First-principles data

crystal	symmetry	case	functional	result
mercuric fluoride	No. 62	uniaxial [100] strain of +3%, laterally clamped	HSE06	theoretical VBM–CBM gap 2.71 eV
Sn3Ge5	Pmm2	-	LDA	DOS within ~0.2 eV of EF 0.085 states/eV per atom
AlNb5	No. 65	-	r²SCAN+SOC	atomic volume 17.7 Å3/atom
Y2Sc2AlN5	R-3m	-	r2SCAN	frequency of the lowest Γ-point optical mode (negative values denote imaginary frequencies) 92.60 1/cm